Calculated properties

crystal, case, theory, bond length from W to the ligand's phenolic O [Å], bond length from W to oxo [Å], bond length from W to hydroxide [Å], shortest bond length from W to water [Å], longest bond length from W to water [Å]
neutral complex [WO2(C6H5O)(OH)(H2O)2] in water, "distorted octahedral, singlet, ligand bound by 1 phenolic O; ligand, in any protonation state: phenolate", B3LYP-D4/C-PCM with no outer waters, 1.941, 1.739, 1.937, 2.337, 2.355